Simulation summary

YScAg4 (Cmmm), (100) surface, 10.2 Å film / rev-vdW-DF2 / density of states within about 0.2 eV of the Fermi level 0.635 states/eV per atom
CaAu4P2 (P42/mnm) / MS-B86bl (remark: doubtful: it includes the strain energy of another functional's geometry) / formation energy -0.30 eV per atom
TaIrCu4 (F-43m) / optB88-vdW / density of states within about 0.4 eV of the Fermi level 0.347 states/eV per atom
chalcopyrite silver aluminum sulfide, Sc on the Al site, Sc doping level: 25% / HSE06 hybrid DFT / lattice constant a 5.755 Å / lattice constant c 10.71 Å / mean distance from the doped site to its 4 nearest neighbours 2.435 Å / change in volume per atom 3.541 %
MgHfZn11 (P-1) / r2SCAN meta-GGA / lattice constant a 5.260 Å / lattice constant b 6.569 Å / lattice constant c 6.665 Å
ordered ZrAuAl0.25Ga0.75 (P-43m) / DD-r2SCANH / calculated band gap 1.02 eV
Ta6Mo5Co (Immm), (001) surface, 20.2 Å film / r2SCAN+rVV10 / work function 4.83 eV
Cs3Rb2AuBi2(10-10) surface (R-3m), thickness t = 5.5 Å / HISS (remark: doubtful: the gap is so narrow that the bands may be crossed or inverted) / calculated smallest direct gap 0.047 eV
Ti2PtPdGa2 (P-6m2) / r2SCAN meta-GGA / lattice constant a 4.383 Å / lattice constant c 5.468 Å
Pd2Te3 (R-3c), Br on the Te site, site fraction 1/18 / HSE06 hybrid DFT / substitution energy 0.11 eV
Ti4AuSiN2 (P-6m2) / SOGGA / density of states within about 0.4 eV of the Fermi level 0.514 states/eV per atom
CsCdInP2(100) surface (C2/m), thickness t = 20.5 Å / HSE06 hybrid DFT / surface energy 0.24 J/m²